* Ta$_{5}$Nb$_{3}$Pt$_{2}$ in Amm2, no. 38: LDA (remark: doubtful: it includes the strain energy of another functional's geometry) formation energy -0.21 eV atom⁻¹
* Cd$_{2}$OS in Pnma, no. 62: LDA (remark: doubtful: it includes the strain energy of another functional's geometry) formation energy -0.87 eV atom⁻¹
* TiCoCuAl in Pmmm, no. 47: LAK (remark: doubtful: it includes the strain energy of another functional's geometry) formation energy -0.19 eV atom⁻¹
* ZrSnS$_{2}$Se$_{2}$ in P$\bar{3}$m1, no. 164: r²SCAN+rVV10 formation energy -1.08 eV atom⁻¹
* ZrRu$_{4}$Zn$_{2}$Ge in P4/mmm, no. 123: rSCAN formation energy -0.29 eV atom⁻¹
* In5P3As2 in Imm2: vdW-DF3-opt2 formation energy -0.19 eV atom⁻¹
* Mg$_{2}$SeTe in P3m1, no. 156: r2SCAN formation energy -1.24 eV atom⁻¹
* InSc3N2As2 in P3m1: r²SCAN+SOC formation energy -0.89 eV atom⁻¹
* RbLiCl$_{2}$ in Cmcm, no. 63: MACE-MPA-0 (machine-learned potential) formation energy -1.99 eV atom⁻¹
* Cs2OsO2Br4 in C2/m: WC formation energy -1.28 eV atom⁻¹
* ScSb$_{3}$Se$_{6}$ in R3m, no. 160: mBEEF (remark: doubtful: it includes the strain energy of another functional's geometry) formation energy -0.58 eV atom⁻¹
* CsVBr6 in C2/m: PBEsol formation energy -1.09 eV atom⁻¹
* La$_{2}$S$_{2}$HF in P$\bar{6}$m2, no. 187: SCAN formation energy -2.67 eV atom⁻¹
* LaZnGe in Imma, no. 74: MACE-MPA-0 (machine-learned potential) formation energy -0.61 eV atom⁻¹
* Ti4WCu3 in P4/mmm: PET-OMat-S (machine-learned potential) formation energy -0.06 eV atom⁻¹
* Ga2AlAsS3 in Cm: MS2 formation energy -0.74 eV atom⁻¹
* Zn$_{2}$Hg$_{2}$SSe$_{3}$ in P3m1, no. 156: r2SCAN formation energy -0.53 eV atom⁻¹
* Rb2AgRhH6 in P-3m1: mBEEF formation energy -0.30 eV atom⁻¹
* W$_{3}$Ti in Ama2, no. 40: SevenNet-l3i5 (machine-learned potential) formation energy -0.06 eV atom⁻¹
* Rh$_{2}$CuAl in P4/mmm, no. 123: MS2 (remark: doubtful: it includes the strain energy of another functional's geometry) formation energy -0.53 eV atom⁻¹
* Co$_{2}$Si in Fm$\bar{3}$m, no. 225: PET-OMat-S (machine-learned potential) formation energy -0.22 eV atom⁻¹ [measured: Co2Si (Pnma): formation enthalpy = -115 kJ/mol (298 K)]
* Mn$_{4}$ZnAl in Cmmm, no. 65: PET-OMat-S (machine-learned potential) formation energy -0.14 eV atom⁻¹
* Au$_{3}$SnBiSb in Cmcm, no. 63: LDA formation energy -0.07 eV atom⁻¹
* RbAgS in P-6m2: HSE06 (remark: doubtful: it includes the strain energy of another functional's geometry) formation energy -0.71 eV atom⁻¹